First-principles data

HSE06 on r2SCAN geometries gives arsenic-doped germanium (Fd-3m) with a substitutional dopant concentration of 3.4×10²⁰ cm⁻³ (0.781 at.%) (regularly spaced neutral dopants, constrained to the pristine r2SCAN cell, no SO coupling, CBM assigned to the L point) (remark: this method missed its lab check; the Fermi level is uncertain; the sampled k-points may miss some valleys) an E$_F$ − E$_V$ of 0.999 eV and a blue shift of the absorption edge of 0.329 eV. DFT-r2SCAN predicts that Te-doped 3C-SiC (F-43m, 7.6×10²⁰ cm⁻³, 1.56% of C sites substituted) (without spin-orbit coupling, periodic arrangement of neutral dopant atoms, undoped bulk r2SCAN cell dimensions) (remark: the same calculation in HSE06 missed its lab check; the Fermi level is uncertain) has an E$_F$ − E$_V$ of 2.086 eV. TASK on r2SCAN geometries gives GaN (hexagonal, P63mc) with 2.78% Si occupancy on the Ga site (1.2×10²¹ cm⁻³) (without spin-orbit coupling, periodic arrangement of neutral dopant atoms, undoped bulk r2SCAN cell dimensions) (remark: the same calculation in HSE06 missed its lab check) an E$_F$ − E$_V$ of 4.263 eV, a blue shift of the absorption edge of 1.468 eV, a conduction-electron optical mass m$_{opt}$ of 0.449 m_e and an unscreened plasma frequency of 1.94 eV. LAK on r2SCAN geometries gives bulk InP (F-43m) in which 1.56% of the phosphorus sites are occupied by tellurium (impurity density 3.1×10²⁰ cm⁻³) (periodic dopant array, charge state q = 0, cell fixed to the undoped r2SCAN+rVV10 lattice, no SOC) (remark: the same calculation in HSE06 missed its lab check; the sampled k-points may miss some valleys) an E$_F$ − E$_V$ of 2.323 eV, a blue shift of the absorption edge of 0.805 eV, a conduction-electron optical mass m$_{opt}$ of 0.280 m_e and an unscreened plasma frequency of 1.23 eV. TASK on r2SCAN geometries gives R3m InGaZnO$_4$ with 11.1% of the Ga atoms replaced by Sn (1.4×10²¹ cm⁻³) (crystal with separate Ga and Zn layers, neutral dopants in a periodic supercell, undoped r2SCAN lattice parameters, without SOC) (remark: the same calculation in HSE06 missed its lab check) an E$_F$ − E$_V$ of 3.620 eV, a blue shift of the absorption edge of 0.965 eV, a conduction-electron optical mass m$_{opt}$ of 0.484 m_e and an unscreened plasma frequency of 1.97 eV. TASK on r2SCAN geometries predicts that SnO2 (P42/mnm) with F on 1.04% of the O sites (5.7×10²⁰ cm⁻³) (periodic array of neutral dopants, at the undoped r2SCAN lattice, no spin-orbit coupling) (remark: the same calculation in HSE06 missed its lab check) has an E$_F$ − E$_V$ of 3.430 eV, a blue shift of the absorption edge of 0.906 eV, a conduction-electron optical mass m$_{opt}$ of 0.359 m_e and an unscreened plasma frequency of 1.49 eV. DFT-r2SCAN gives antimony-doped silicon (Fd-3m) with a substitutional dopant concentration of 7.7×10²⁰ cm⁻³ (1.56 at.%) (without spin-orbit coupling, periodic arrangement of neutral dopant atoms, undoped bulk r2SCAN cell dimensions) (remark: the same calculation in HSE06 missed its lab check) an E$_F$ − E$_V$ of 0.992 eV, a conduction-electron optical mass m$_{opt}$ of 0.361 m_e and an unscreened plasma frequency of 1.72 eV. TASK on r2SCAN geometries predicts that ZnO (space group P6_3mc) doped with 8.8×10²⁰ cm⁻³ of H replacing 2.08% of the O atoms (ordered neutral dopants, r2SCAN lattice parameters of the pristine host, site symmetry 3m, spin-orbit coupling neglected) (remark: the same calculation in HSE06 missed its lab check; another form is close in energy, and other methods may prefer it) has an E$_F$ − E$_V$ of 3.028 eV, a blue shift of the absorption edge of 1.080 eV, a conduction-electron optical mass m$_{opt}$ of 0.479 m_e and an unscreened plasma frequency of 1.59 eV. HSE06 on r2SCAN geometries gives In2O3 (Ia-3) with Ge on 3.12% of the In sites (9.5×10²⁰ cm⁻³) (periodic array of neutral dopants, site beside 6 O, at the undoped r2SCAN lattice, site symmetry -3, no spin-orbit coupling) (remark: this method missed its lab check; another form is close in energy, and other methods may prefer it) an E$_F$ − E$_V$ of 3.621 eV, a blue shift of the absorption edge of 1.046 eV, a conduction-electron optical mass m$_{opt}$ of 0.370 m_e and an unscreened plasma frequency of 1.88 eV. LAK on r2SCAN geometries predicts that Ia-3 In$_2$O$_3$ containing 1.9×10²¹ H atoms/cm³ in place of 4.17% of the O atoms (without spin-orbit coupling, periodic arrangement of neutral dopant atoms, undoped bulk r2SCAN cell dimensions) (remark: the same calculation in HSE06 missed its lab check; the Fermi level is uncertain) has an E$_F$ − E$_V$ of 3.578 eV and a blue shift of the absorption edge of 1.689 eV. DFT-r2SCAN gives bulk GaAs (F-43m) in which 3.12% of the arsenic sites are occupied by tellurium (impurity density 6.9×10²⁰ cm⁻³) (without spin-orbit coupling, periodic arrangement of neutral dopant atoms, undoped bulk r2SCAN cell dimensions) (remark: the same calculation in HSE06 missed its lab check; the sampled k-points may miss some valleys) an E$_F$ − E$_V$ of 1.680 eV, a blue shift of the absorption edge of 0.805 eV, a conduction-electron optical mass m$_{opt}$ of 0.199 m_e and an unscreened plasma frequency of 2.18 eV. LAK on r2SCAN geometries predicts that the P-4m2 phase of Si$_3$Ge in which arsenic substitutes for 4.17% of the silicon atoms (1.5×10²¹ dopants per cm³) (ordered alloy, periodic array of neutral dopants, site beside 2 Si and 2 Ge, at the undoped r2SCAN lattice, site symmetry mm2, no spin-orbit coupling) (remark: the same calculation in HSE06 missed its lab check; another form is close in energy, and other methods may prefer it; the sampled k-points may miss some valleys) has an E$_F$ − E$_V$ of 1.395 eV, a conduction-electron optical mass m$_{opt}$ of 0.494 m_e and an unscreened plasma frequency of 2.05 eV. DFT-r2SCAN gives Te-doped 3C-SiC (F-43m, 4.5×10²⁰ cm⁻³, 0.926% of Si sites substituted) (without spin-orbit coupling, periodic arrangement of neutral dopant atoms, undoped bulk r2SCAN cell dimensions) (remark: the same calculation in HSE06 missed its lab check) an E$_F$ − E$_V$ of 2.093 eV, a conduction-electron optical mass m$_{opt}$ of 0.361 m_e and an unscreened plasma frequency of 1.85 eV. HSE06 on r2SCAN geometries gives the β polymorph of Ga$_2$O$_3$ (C2/m) with 9.5×10²⁰ zirconium atoms per cm³ in place of 2.5% of its gallium atoms (neutral dopant in a periodic supercell, site coordinated by 6 O, undoped r2SCAN lattice parameters, without SOC) (remark: this method missed its lab check) an E$_F$ − E$_V$ of 5.173 eV, a blue shift of the absorption edge of 1.036 eV, a conduction-electron optical mass m$_{opt}$ of 0.413 m_e and an unscreened plasma frequency of 1.78 eV. DFT-r2SCAN predicts that heavily Sn-doped In$_2$O$_3$ (Ia-3) with 3.12% substitution on the In sublattice (9.5×10²⁰ cm⁻³) (ordered array of neutral impurities, 6 nearest-neighbor O, pure host's r2SCAN lattice, local symmetry -3, spin-orbit coupling neglected) (remark: the same calculation in HSE06 missed its lab check; another form is close in energy, and other methods may prefer it) has an E$_F$ − E$_V$ of 2.796 eV, a blue shift of the absorption edge of 1.163 eV, a conduction-electron optical mass m$_{opt}$ of 0.391 m_e and an unscreened plasma frequency of 1.84 eV. DFT-r2SCAN gives hexagonal SiC (4H, P6₃mc) with 1.3×10²¹ N atoms/cm³ occupying 2.78% of the C positions (periodically repeated neutral dopants, h site coordinated by 4 Si, r2SCAN lattice constants of the pristine host, site symmetry 3m, no SOC) (remark: the same calculation in HSE06 missed its lab check; another form is close in energy, and other methods may prefer it) an E$_F$ − E$_V$ of 2.947 eV, a conduction-electron optical mass m$_{opt}$ of 0.463 m_e and an unscreened plasma frequency of 2.00 eV. LAK on r2SCAN geometries gives crystalline InGaZnO$_4$ (R3m) containing 7.7×10²⁰ cm⁻³ of substitutional Zr on 6.25% of the Zn positions (crystal with separate Ga and Zn layers, neutral dopants in a periodic supercell, undoped r2SCAN lattice parameters, without SOC) (remark: the same calculation in HSE06 missed its lab check) an E$_F$ − E$_V$ of 3.409 eV, a blue shift of the absorption edge of 1.453 eV, a conduction-electron optical mass m$_{opt}$ of 0.501 m_e and an unscreened plasma frequency of 2.05 eV. LAK on r2SCAN geometries gives ZnO (hexagonal, P63mc) with 6.25% Lu occupancy on the Zn site (2.6×10²¹ cm⁻³) (without spin-orbit coupling, periodic arrangement of neutral dopant atoms, undoped bulk r2SCAN cell dimensions) (remark: the same calculation in HSE06 missed its lab check) an E$_F$ − E$_V$ of 3.172 eV, a blue shift of the absorption edge of 1.936 eV, a conduction-electron optical mass m$_{opt}$ of 0.579 m_e and an unscreened plasma frequency of 2.51 eV. TASK on r2SCAN geometries predicts that R3m InGaZnO$_4$ with 11.1% of the Zn atoms replaced by W (1.4×10²¹ cm⁻³) (crystalline, separate Ga and Zn layers, periodic dopants (q = 0, site sym. m), undoped r2SCAN cell, w/o SOC) (remark: the same calculation in HSE06 missed its lab check) has an E$_F$ − E$_V$ of 4.494 eV, a blue shift of the absorption edge of 1.824 eV, a conduction-electron optical mass m$_{opt}$ of 0.637 m_e and an unscreened plasma frequency of 2.43 eV. TASK on r2SCAN geometries gives bulk GaAs (F-43m) in which 3.7% of the gallium sites are occupied by tin (impurity density 8.1×10²⁰ cm⁻³) (without spin-orbit coupling, periodic arrangement of neutral dopant atoms, undoped bulk r2SCAN cell dimensions) (remark: the same calculation in HSE06 missed its lab check; the sampled k-points may miss some valleys) an E$_F$ − E$_V$ of 2.133 eV and a blue shift of the absorption edge of 0.660 eV. LAK on r2SCAN geometries predicts that the β polymorph of Ga$_2$O$_3$ (C2/m) with 9.5×10²⁰ silicon atoms per cm³ in place of 2.5% of its gallium atoms (neutral dopant in a periodic supercell, site coordinated by 4 O, undoped r2SCAN lattice parameters, without SOC) (remark: the same calculation in HSE06 missed its lab check) has an E$_F$ − E$_V$ of 4.251 eV, a blue shift of the absorption edge of 1.009 eV, a conduction-electron optical mass m$_{opt}$ of 0.430 m_e and an unscreened plasma frequency of 1.75 eV. DFT-r2SCAN gives Ge-substituted GaAs (F-43m, Ga-site dopant fraction 6.25%, dopant concentration 1.4×10²¹ cm⁻³) (without spin-orbit coupling, periodic arrangement of neutral dopant atoms, undoped bulk r2SCAN cell dimensions) (remark: the same calculation in HSE06 missed its lab check; the band is ill-defined at some k-points; the sampled k-points may miss some valleys) an E$_F$ − E$_V$ of 1.514 eV and a blue shift of the absorption edge of 0.672 eV. DFT-r2SCAN gives P-doped 3C-SiC (F-43m, 4.5×10²⁰ cm⁻³, 0.926% of Si sites substituted) (without spin-orbit coupling, periodic arrangement of neutral dopant atoms, undoped bulk r2SCAN cell dimensions) (remark: the same calculation in HSE06 missed its lab check) an E$_F$ − E$_V$ of 2.009 eV, a conduction-electron optical mass m$_{opt}$ of 0.328 m_e and an unscreened plasma frequency of 1.37 eV. DFT-r2SCAN gives bismuth-doped germanium (Fd-3m) with a substitutional dopant concentration of 8.1×10²⁰ cm⁻³ (1.85 at.%) (regularly spaced neutral dopants, constrained to the pristine r2SCAN cell, no SO coupling, CBM assigned to the L point) (remark: the same calculation in HSE06 missed its lab check; the sampled k-points may miss some valleys) an E$_F$ − E$_V$ of 0.838 eV, a blue shift of the absorption edge of 0.479 eV, a conduction-electron optical mass m$_{opt}$ of 0.179 m_e and an unscreened plasma frequency of 2.50 eV. TASK on r2SCAN geometries predicts that InGaZnO4 (R3m) with Al on 6.25% of the Zn sites (7.7×10²⁰ cm⁻³) (crystal with Ga and Zn in separate layers, periodic array of neutral dopants, at the undoped r2SCAN lattice, no spin-orbit coupling) (remark: the same calculation in HSE06 missed its lab check) has an E$_F$ − E$_V$ of 3.599 eV, a blue shift of the absorption edge of 0.930 eV, a conduction-electron optical mass m$_{opt}$ of 0.403 m_e and an unscreened plasma frequency of 1.62 eV. TASK on r2SCAN geometries predicts that 4H-SiC (P63mc) with N on 1.56% of the C sites (7.6×10²⁰ cm⁻³) (periodic array of neutral dopants, site beside 4 Si (quasi-cubic), at the undoped r2SCAN lattice, site symmetry 3m, no spin-orbit coupling) (remark: the same calculation in HSE06 missed its lab check; another form is close in energy, and other methods may prefer it; the Fermi level is uncertain) has an E$_F$ − E$_V$ of 3.224 eV. HSE06 on r2SCAN geometries gives heavily Cl-doped In$_2$O$_3$ (Ia-3) with 2.08% substitution on the O sublattice (9.5×10²⁰ cm⁻³) (without spin-orbit coupling, periodic arrangement of neutral dopant atoms, undoped bulk r2SCAN cell dimensions) (remark: this method missed its lab check) an E$_F$ − E$_V$ of 3.731 eV, a blue shift of the absorption edge of 1.157 eV, a conduction-electron optical mass m$_{opt}$ of 0.371 m_e and an unscreened plasma frequency of 1.88 eV. TASK on r2SCAN geometries predicts that Si$_3$Ge (P-4m2 phase) in which phosphorus substitutes for 1.56% of the germanium (1.9×10²⁰ P atoms per cubic centimeter) (periodically doped ordered alloy, neutral impurities, r2SCAN cell parameters from before doping, excluding SOC) (remark: the same calculation in HSE06 missed its lab check; the sampled k-points may miss some valleys) has an E$_F$ − E$_V$ of 0.997 eV, a conduction-electron optical mass m$_{opt}$ of 0.449 m_e and an unscreened plasma frequency of 0.760 eV. DFT-r2SCAN gives Si3Ge (P-4m2) with As on 1.56% of the Ge sites (1.9×10²⁰ cm⁻³) (ordered alloy, periodic array of neutral dopants, at the undoped r2SCAN lattice, no spin-orbit coupling) (remark: the same calculation in HSE06 missed its lab check; the sampled k-points may miss some valleys) an E$_F$ − E$_V$ of 0.752 eV, a conduction-electron optical mass m$_{opt}$ of 0.455 m_e and an unscreened plasma frequency of 0.755 eV. DFT-r2SCAN gives InGaZnO4 (R3m) with Ta on 11.1% of the Ga sites (1.4×10²¹ cm⁻³) (crystal with Ga and Zn in separate layers, periodic array of neutral dopants, at the undoped r2SCAN lattice, no spin-orbit coupling) (remark: the same calculation in HSE06 missed its lab check) an E$_F$ − E$_V$ of 3.623 eV, a blue shift of the absorption edge of 1.881 eV, a conduction-electron optical mass m$_{opt}$ of 0.650 m_e and an unscreened plasma frequency of 2.40 eV. DFT-r2SCAN gives ZnO (hexagonal, P63mc) with 2.78% Sc occupancy on the Zn site (1.2×10²¹ cm⁻³) (without spin-orbit coupling, periodic arrangement of neutral dopant atoms, undoped bulk r2SCAN cell dimensions) (remark: the same calculation in HSE06 missed its lab check) an E$_F$ − E$_V$ of 2.462 eV, a blue shift of the absorption edge of 1.367 eV, a conduction-electron optical mass m$_{opt}$ of 0.473 m_e and an unscreened plasma frequency of 1.85 eV. TASK on r2SCAN geometries gives crystalline InGaZnO$_4$ (R3m) containing 7.7×10²⁰ cm⁻³ of substitutional Lu on 6.25% of the Zn positions (crystal with separate Ga and Zn layers, neutral dopants in a periodic supercell, undoped r2SCAN lattice parameters, without SOC) (remark: the same calculation in HSE06 missed its lab check) an E$_F$ − E$_V$ of 3.632 eV, a blue shift of the absorption edge of 0.963 eV, a conduction-electron optical mass m$_{opt}$ of 0.403 m_e and an unscreened plasma frequency of 1.62 eV.